DFT results

When monoclinic InKSb in No. 12 is calculated with r²SCAN+rVV10, the nearest-neighbour In–Sb distance is 2.91 angstrom and the nearest-neighbour K–Sb distance is 3.41 angstrom.
When W9CoAl3C3 in P63/mmc is calculated with r2SCAN meta-GGA, the nearest-neighbour W–C distance is 2.07 angstrom and the nearest-neighbour Co–Al distance is 2.47 angstrom.
We ran r2SCAN meta-GGA on cubic Ag<sub>4</sub>BaF<sub>12</sub> in No. 229 and found that its nearest-neighbour Ag–F distance is 2.11 angstrom and its nearest-neighbour Ba–F distance is 2.81 angstrom.
When orthorhombic Li<sub>2</sub>FrH<sub>3</sub> in No. 63 is calculated with r2SCAN meta-GGA, the nearest-neighbour Li–H distance is 1.82 angstrom and the nearest-neighbour Fr–H distance is 3.35 angstrom.
We ran r2SCAN meta-GGA on tetragonal Ni<sub>4</sub>LaB<sub>4</sub> in No. 86 and found that its B–B nearest-neighbor distance is 1.76 angstrom, its nearest-neighbour Ni–B distance is 2.01 angstrom and its nearest-neighbour La–B distance is 2.88 angstrom.
When orthorhombic SnNiSrAs in No. 63 is calculated with r2SCAN meta-GGA, the nearest-neighbour Ni–As distance is 2.29 angstrom, the nearest-neighbour Ni–Sn distance is 2.61 angstrom and the nearest-neighbour Sr–As distance is 3.29 angstrom.
We ran r2SCAN meta-GGA on cubic Sn<sub>12</sub>Pt<sub>4</sub>Ca in No. 204 and found that its nearest-neighbour Pt–Sn distance is 2.67 angstrom and its nearest-neighbour Ca–Sn distance is 3.58 angstrom.
We ran r2SCAN meta-GGA on triclinic Ca<sub>4</sub>Li<sub>2</sub>Si<sub>4</sub>O<sub>13</sub> in No. 2 and found that its nearest-neighbour Si–O distance is 1.60 angstrom, its nearest-neighbour Li–O distance is 1.83 angstrom and its nearest-neighbour Ca–O distance is 2.24 angstrom.
We ran r2SCAN meta-GGA on orthorhombic CuTmCaSe<sub>3</sub> in No. 63 and found that its nearest-neighbour Cu–Se distance is 2.43 angstrom, its nearest-neighbour Tm–Se distance is 2.81 angstrom and its nearest-neighbour Ca–Se distance is 2.99 angstrom.
We ran r2SCAN meta-GGA on V5Mn4Ir in P4/mmm and found that its nearest-neighbour V–Mn distance is 2.57 angstrom and its nearest-neighbour V–Ir distance is 2.65 angstrom.
When orthorhombic Al<sub>2</sub>MnZr in No. 63 is calculated with r2SCAN meta-GGA, the nearest-neighbour Mn–Al distance is 2.54 angstrom and the nearest-neighbour Zr–Mn distance is 2.81 angstrom.
We ran r2SCAN meta-GGA on monoclinic Sn<sub>2</sub>CuPd in No. 11 and found that its nearest-neighbour Pd–Cu distance is 2.64 angstrom, its nearest-neighbour Cu–Sn distance is 2.66 angstrom and its nearest-neighbour Pd–Sn distance is 2.77 angstrom.